Computed values

Q: What does LC-ωPBE-D3(BJ)/SMD//B3LYP-D4 give for the aqueous cleavage of the Ti-N bond of Ti(NH2)3-NHTi(NH2)3 (a cluster model of a nitrogen-rich nitride of Ti) by HF with H3O⁺ (explicit solvation by 3 extra waters, 1 molar etchant in preassociated form, bond from metal to entering group formed first) (remark: this method missed its lab check; the change with temperature is unreliable; the metal has fewer neighbors than in many solids, so may react far more easily than its film; the metal may hold too few waters; ωB97M-V's barriers on metals are below measured ones; forms with a further bridge, which can be much lower, were left out)?
A: The base-10 logarithm of the per-bond Eyring rate in s⁻¹ at 80 °C and a pre-associated etchant concentration of 1 mol L⁻¹ is 5.1.

Task: estimate the LC-ωPBE-D3(BJ)/SMD//B3LYP-D4 result for hydrolysis of the Si–N bond in the silicon nitride cluster model SiF3-N(SiH3)2 by water in aqueous solution (model with 4 extra explicit waters, reacting associatively in pure water) (remark: this method missed its lab check; the change with temperature is unreliable; ωB97M-V's Si-N barriers are far below those from measured etch rates).
Answer: decadic logarithm of the Eyring–Polanyi rate per bond in s⁻¹ at 80 °C in neat water 6.4 and decadic logarithm of the Eyring–Polanyi rate per bond in s⁻¹ at 160 °C in neat water 6.0